First-principles data

| compound | space group | system | theory | result | experiment |
|---|---|---|---|---|---|
| ScTaO4 | Pnc2 | -0.8% uniaxial strain along [001] | HSE06+D3(BJ) | computed lowest direct bandgap 5.234 eV | - |
| 4H-SiC | P6_3mc | started as P63mc (form 1) | DFT-PBEsol | εs 11 | static permittivity 10 (4H) |
| ordered ZrGe0.5Si0.5O4 | P3 | +0.75% uniaxial strain along [11-20] | DFT-PBEsol | mh* (harmonic average over directions) 2.232 m_e; E_strained − E_unstrained 0.140 meV/atom; tension-positive uniaxial stress 0.349 GPa | - |
| ordered W0.5Mo0.5Al5 | P312 | +1% uniaxial strain along [1-100] | PET-MAD-S 1.6 (machine-learned potential) | E_strained − E_unstrained 0.858 meV/atom; tension-positive uniaxial stress 1.818 GPa | - |
| Ti3V3GaGe | R3 | - | DFT-PBEsol | volume 14 A^3/atom | - |
| rhombohedral LaAlO3 | R-3c | - | WC | computed VBM–CBM gap 4.0 eV | band gap 5.6 eV (perovskite) |
| Ti2NbN3 | Cmcm | - | DFT-PBEsol | enthalpy of formation -1.7 eV/atom | - |
| ordered LiCoP0.25As0.75 | Amm2 | - | MACE-MPA-0 (machine-learned potential) | enthalpy of formation -0.6 eV/atom | - |
| TaS2 | - | ultrathin sheet, -1.6% biaxial strain in its plane | DFT-r2SCAN | E_vac − EF 6.0 eV | - |
| Ga3AlP4 | Pmm2 | -2% uniaxial strain along [001] | GFN1-xTB (tight binding) | volume 22 A^3/atom | - |
| CaPbF4 | R-3m | - | r2SCAN+rVV10 | mh* (harmonic average over directions) 4.359 m_e | - |
| VZrS2Se2 | P3m1 | on the lattice of HfZrS2Se2 | PBE+D3(BJ) | electronic density of states near the Fermi level (within about 0.2 eV) 0.537 states/eV per atom; spin polarization ratio near the Fermi energy 83.98 %; largest on-site spin moment 1.293 Bohr magnetons | - |
| Cs2FBr | P4/mbm | - | vdW-DF-C09 | enthalpy of formation -2.6 eV/atom | - |
| ordered Si0.5Ge0.5 | Pmma | - | DFT-PBE | lowest zone-center optical phonon frequency (negative if imaginary) 98.96 cm⁻¹ | - |
| 2H-CuAlO2 | - | - | WC | computed VBM–CBM gap 2.0 eV | - |
| Na2CaSnO4 | C2/m | +1.6% biaxial strain in the (010) plane, other dimensions held | PET-OMAD-S (machine-learned potential) | E_strained − E_unstrained 3.481 meV/atom; mean in-plane stress (negative in compression) 2.635 GPa | - |